self-trapped holes (a peroxide at charge +2) in amorphous Ga-Zn oxide (Ga:Zn = 1:5), on atoms within a few Å of an O site at the top of the valence band, originally bonded to Zn at 1.90 Å, Zn at 1.98 Å, Zn at 1.98 Å, Zn at 2.01 Å | DD-PBE0 (remark: a learned potential made the glass; not checked against measurements, and a related check on crystals missed; a single hole may be bound too weakly; one site in one model; includes a lasting rearrangement of the glass) | effective electron–electron correlation energy U: -1.08 eV
interstitial O near the interface of amorphous Al2O3 on amorphous In3GaZn2O8, 2.6 Å into the amorphous In3GaZn2O8 from interface 2, bonded to 1 O + 1 Zn at charge +1, bonded to 1 Ga + 1 In + 1 Zn at charge -2 | DFT-HSE06 (remark: one site in one model; not converged with the cell's size; its depth differs with its charge; this method missed its lab check) | spacing of the (q/q−1) and (q+1/q) charge transition levels, U_eff = ε(q/q−1) − ε(q+1/q), at q = 0: 0.54 eV
near-interface V_Ga at Al<sub>2</sub>O<sub>3</sub>/Ga-terminated GaAs(001), 3.2 Å into the GaAs from interface 1, the upper cation-terminated (001) face of GaAs against Al2O3, at a site bonded to 4 As | TASK (remark: one site in one model; includes a wider rearrangement of the stack; the defect moves or rebonds away from this site; not converged with the cell's size; the same calculation in HSE06 missed its lab check) | spacing of the (q/q−1) and (q+1/q) charge transition levels, U_eff = ε(q/q−1) − ε(q+1/q), at q = +2: -0.41 eV | spacing of the (q/q−1) and (q+1/q) charge transition levels, U_eff = ε(q/q−1) − ε(q+1/q), at q = +1: 1.33 eV | spacing of the (q/q−1) and (q+1/q) charge transition levels, U_eff = ε(q/q−1) − ε(q+1/q), at q = 0: -0.53 eV
N substituting for O near the a-SiO<sub>2</sub>/a-InGaZnO<sub>4</sub> interface, 1.3 Å into the amorphous InGaZnO4 from interface 1, at a site bonded to 1 Ga + 2 In | DFT-HSE06 (remark: one site in one model; not converged with the cell's size; this method missed its lab check) | spacing of the (q/q−1) and (q+1/q) charge transition levels, U_eff = ε(q/q−1) − ε(q+1/q), at q = 0: 0.89 eV
interstitial H near the interface of amorphous La2O3 on amorphous SiO2, 3.0 Å into the amorphous La2O3 from interface 2, bonded to 1 La + 1 O at charge +1, bonded to 3 La at charge -1 | DFT-HSE06 (remark: one site in one model; the H stays a proton, with its electrons on the stack's own atoms; not converged with the cell's size; its depth differs with its charge; this method missed its lab check) | spacing of the (q/q−1) and (q+1/q) charge transition levels, U_eff = ε(q/q−1) − ε(q+1/q), at q = 0: -3.22 eV
extra In atom at an interstitial site near the amorphous Al<sub>2</sub>O<sub>3</sub>/amorphous InGaZn<sub>4</sub>O<sub>7</sub> interface, 1.6 Å into the amorphous InGaZn4O7 from interface 2, bonded to 5 O at charge +3, bonded to 4 O + 1 Zn at charge +1 | HISS (remark: one site in one model; includes a wider rearrangement of the stack; the defect moves or rebonds away from this site; not converged with the cell's size; its depth differs with its charge; the same calculation in HSE06 missed its lab check) | spacing of the (q/q−1) and (q+1/q) charge transition levels, U_eff = ε(q/q−1) − ε(q+1/q), at q = +2: -0.53 eV
O vacancy near the amorphous Al<sub>2</sub>O<sub>3</sub>/β-Ga<sub>2</sub>O<sub>3</sub>(-201) interface, 1.1 Å into the amorphous Al2O3 from interface 1, at a site bonded to 3 Al | DFT-r2SCAN (remark: one site in one model; not converged with the cell's size; a lower structure may be missing; the same calculation in HSE06 missed its lab check) | spacing of the (q/q−1) and (q+1/q) charge transition levels, U_eff = ε(q/q−1) − ε(q+1/q), at q = +1: -0.35 eV
vacant As site close to the coherent, pseudomorphic In<sub>0.5</sub>Al<sub>0.5</sub>As/In<sub>0.5</sub>Ga<sub>0.5</sub>As(001) interface, 3.7 Å into the In0.5Ga0.5As from interface 1, at a site bonded to 2 Ga + 2 In | DFT-HSE06 (remark: one site in one model; this method missed its lab check) | spacing of the (q/q−1) and (q+1/q) charge transition levels, U_eff = ε(q/q−1) − ε(q+1/q), at q = +2: -0.58 eV | spacing of the (q/q−1) and (q+1/q) charge transition levels, U_eff = ε(q/q−1) − ε(q+1/q), at q = +1: 1.36 eV
near-interface O vacancy in SiO<sub>2</sub>/Ge(001), 0.4 Å into the Ge from interface 2, at a site bonded to 2 Ge | DFT-r2SCAN (remark: one site in one model; the same calculation in HSE06 missed its lab check) | spacing of the (q/q−1) and (q+1/q) charge transition levels, U_eff = ε(q/q−1) − ε(q+1/q), at q = -1: -1.25 eV
substitutional nitrogen impurity (N_O) in an amorphous oxide of Ga and Zn in the atomic ratio 1:2, at an O site originally bonded to Ga at 1.89 Å, Ga at 1.95 Å, Zn at 2.09 Å, Zn at 2.15 Å | DFT-r2SCAN (remark: a learned potential made the glass; not checked against measurements, and a related check on crystals missed; a single hole may be bound too weakly; one site in one model; may include the glass's own relaxation) | effective electron–electron correlation energy U: -0.26 eV
In on As's site near the interface of HfO2 on In-terminated InAs(001), 5.0 Å into the InAs from interface 2, the lower cation-terminated (001) face of InAs against HfO2, at a site bonded to 4 In | HISS (remark: one site in one model; includes a wider rearrangement of the stack; the same calculation in HSE06 missed its lab check) | spacing of the (q/q−1) and (q+1/q) charge transition levels, U_eff = ε(q/q−1) − ε(q+1/q), at q = +2: 0.05 eV
Hf substituting for Si near the interface between HfO<sub>2</sub> and Si(001), 8.1 Å into the Si from interface 2, the lower (001) face of Si against HfO2, at a site bonded to 4 Si | HISS (remark: one site in one model; includes a wider rearrangement of the stack; its depth differs with its charge) | spacing of the (q/q−1) and (q+1/q) charge transition levels, U_eff = ε(q/q−1) − ε(q+1/q), at q = +1: -0.61 eV
In vacancy near where Al<sub>2</sub>O<sub>3</sub> meets the cation-terminated (001) face of In<sub>0.5</sub>Ga<sub>0.5</sub>As, 6.4 Å into the In0.5Ga0.5As from interface 2, the lower cation-terminated (001) face of In0.5Ga0.5As against Al2O3, at a site bonded to 4 As | DFT-HSE06 (remark: one site in one model; this method missed its lab check) | spacing of the (q/q−1) and (q+1/q) charge transition levels, U_eff = ε(q/q−1) − ε(q+1/q), at q = -2: 0.35 eV
gallium vacancy in the vicinity of the interface between a pseudomorphic Al<sub>0.5</sub>Ga<sub>0.5</sub>N layer and GaN(0001), 6.2 Å into the GaN from interface 1, the Ga face, (0001), of GaN against Al0.5Ga0.5N, at a site bonded to 4 N | HISS (remark: one site in one model; the defect moves or rebonds away from this site; the same calculation in HSE06 missed its lab check) | spacing of the (q/q−1) and (q+1/q) charge transition levels, U_eff = ε(q/q−1) − ε(q+1/q), at q = +3: 0.85 eV
O vacancy near the amorphous SiO<sub>2</sub>/β-Ga<sub>2</sub>O<sub>3</sub>(-201) interface, 1.2 Å into the β-Ga2O3 from interface 2, at a site bonded to 3 Ga + 1 Si | TASK (remark: one site in one model; not converged with the cell's size; the same calculation in HSE06 missed its lab check) | spacing of the (q/q−1) and (q+1/q) charge transition levels, U_eff = ε(q/q−1) − ε(q+1/q), at q = +1: -0.84 eV
interstitial O near the Si(001)/HfSiO<sub>4</sub> interface, 0.8 Å into the Si from interface 2, the lower (001) face of Si against HfSiO4, bonded to 2 Si at charge 0, bonded to 1 Hf + 1 Si at charge -2 | DFT-r2SCAN (remark: one site in one model; includes a wider rearrangement of the stack; the defect moves or rebonds away from this site; its depth differs with its charge; the same calculation in HSE06 missed its lab check) | spacing of the (q/q−1) and (q+1/q) charge transition levels, U_eff = ε(q/q−1) − ε(q+1/q), at q = -1: -2.30 eV